HSE06@PBE run on NaLiAsPN4 (I-4), -1.5% uniaxial strain along [001] finished: calculated bandgap = 5.48 eV